Simulation summary

With EAM (force field), we obtain for Pd4Cu5 [I4/mmm] (remark: without LO-TO splitting) a top optical phonon of 210 cm⁻¹.
Calculations on Gd4PtHg2Ga [Pmmm] with DFT (PBEsol) (remark: without LO-TO splitting) yield a top optical phonon of 146 cm⁻¹.